DFT results

PBE gives ordered Zn2Ge0.5Si0.5O4 (space group I-4) (+4.5% uniaxial strain along [100], other dimensions held) a calculated smallest valence-to-conduction band gap at the same k-point of 2.286 eV.